DFT results

Crystal & Space group & Theory & Formation energy [eV per atom] & observed \\
\hline
LaNi2 & I4/mmm & r2SCAN & -0.2 & LaNi2 (phase not stated): formation enthalpy = -59.9 kJ/mol \\